DFT results

bixbyite indium oxide in Ia-3, #206, Fe_{In}, charge +1, spin 2, on the In site with 6 O at a mean 2.19 Å, about C2 symmetry, nucleus: O with 1 Fe at 1.87 Å and 3 In at 2.29 to 2.39 Å, 1.87 Å from the atom with the most spin, mean of 2 alike
functional: r2SCAN on HSE06 geometries
quadrupole coupling eQVzz/h of ¹⁷O: -5.16 MHz
net spin on the atom (in its Voronoi cell): 0.045 electrons

monoclinic hafnium oxide in P2_1/c, #14, Ti_{Hf}-V_{O} pair, charge -1, spin 1/2, on the O site with 3 Hf at a mean 2.08 Å, about C1 symmetry, nucleus: O with 3 Hf at 2.10 to 2.18 Å and 1 Ti at 2.41 Å, 2.41 Å from the atom with the most spin
functional: r2SCAN on HSE06 geometries
quadrupole coupling eQVzz/h of ¹⁷O: -0.77 MHz
net spin on the atom (in its Voronoi cell): 0.010 electrons